First-principles data

VW3Si8 (space group C2/m) / PW91 / DOS within ~0.4 eV of E_F: 0.244 states/eV per atom
ReWS4 (space group P21/m), at a pressure of 1 GPa / LAK / DOS within ~0.4 eV of E_F: 0.286 states/eV per atom
GdS (space group Fm-3m), (11-20) in-plane biaxial strain of -3% / DFT-PBEsol / DOS within ~0.4 eV of E_F: 0.740 states/eV per atom / max. atomic spin moment m_s: 6.726 μ_B / strain energy E_s: 23.28 meV/atom / average in-plane stress (tensile positive): -6.007 GPa
Si2HfCN2 (space group P3m1) / DFT-PBE / DOS within ~0.4 eV of E_F: 0.137 states/eV per atom
W4Ta2HfN7 (space group C2/m) / DFT-PBEsol / DOS within ~0.4 eV of E_F: 0.292 states/eV per atom
ReMo2WSe8 (space group Pmm2), +2% (010) biaxial strain, out-of-plane dimension fixed / PBE+D3(BJ) / DOS within ~0.4 eV of E_F: 0.244 states/eV per atom / strain energy E_s: 8.953 meV/atom / average in-plane stress (tensile positive): 3.585 GPa
Nb2S3Se (space group P-6m2), P-6m2-ordered, unlike-pair fraction 15% / DFT-PBE (remark: doubtful) / DOS within ~0.4 eV of E_F: 0.697 states/eV per atom
Hg3NaO2 (space group Pmma) / PBE+D3(BJ) / DOS within ~0.4 eV of E_F: 0.388 states/eV per atom
Al2TiHf3C2 (space group P-3m1), P-3m1-ordered, unlike-pair fraction 17% / DFT-r2SCAN / DOS within ~0.4 eV of E_F: 0.310 states/eV per atom / relative energy vs. P3m1 ordering: 0.101 meV/atom
Ni7AuIn4 (space group P2/m) / r2SCAN+rVV10 / DOS within ~0.4 eV of E_F: 0.669 states/eV per atom
HfNbO4 (space group Pmn21) / DFT-r2SCAN / DOS within ~0.4 eV of E_F: 0.366 states/eV per atom
MoTiS2Se2 (space group P3m1), +1% uniaxial strain parallel to [11-20] / DFT (LDA) (remark: doubtful: the average over energy may be far from the value at the Fermi level itself, and can even change the other way) / DOS within ~0.4 eV of E_F: 0.297 states/eV per atom
Ge6Si5C (space group P3m1), at a pressure of 5 GPa / DFT-PBEsol / DOS within ~0.4 eV of E_F: 0.107 states/eV per atom
Ni12PdFe2Mn (space group R-3m) / DFT-r2SCAN / DOS within ~0.4 eV of E_F: 0.736 states/eV per atom / spin polarization near E_F: -57.59 % / max. atomic spin moment m_s: 3.506 μ_B
MgCo6Ge6 (space group P6/mmm) / DFT-PBE / DOS within ~0.4 eV of E_F: 0.554 states/eV per atom
Pt2GeSi (space group Pm) / DFT-PBEsol / DOS within ~0.4 eV of E_F: 0.213 states/eV per atom
Fe3Zr2Ge (space group P63/mmc), alternating spin-up and spin-down (0001) planes / DFT-PBE / DOS within ~0.4 eV of E_F: 0.760 states/eV per atom / max. atomic spin moment m_s: 1.697 μ_B / energy difference E − E(FM start): 14.47 meV per Fe atom
TiZrHfN3 (space group P3m1), (0001) in-plane biaxial strain of +1.6% / WC / DOS within ~0.4 eV of E_F: 0.362 states/eV per atom
TaNb3C3Si (space group P3m1) / DFT (LDA) / DOS within ~0.4 eV of E_F: 0.435 states/eV per atom
W2Ta2Se5Te3 (space group P3m1) / LDA (VWN) / DOS within ~0.4 eV of E_F: 0.401 states/eV per atom
FeGa4 (space group Im-3m) / DFT-PBE (remark: doubtful) / DOS within ~0.4 eV of E_F: 0.782 states/eV per atom / highest Γ-point phonon frequency of the simulation cell: 319.5 cm⁻¹
MoVNbHfO8 (space group Pmmm) / DFT-PBEsol / DOS within ~0.4 eV of E_F: 0.528 states/eV per atom / spin polarization near E_F: 73.76 % / max. atomic spin moment m_s: 1.233 μ_B
Mo2W2SeTe7 (space group Pm) / rVV10 / DOS within ~0.4 eV of E_F: 0.316 states/eV per atom
Cd2SeTe (space group P-3m1) / DFT-PBEsol / DOS within ~0.4 eV of E_F: 0.261 states/eV per atom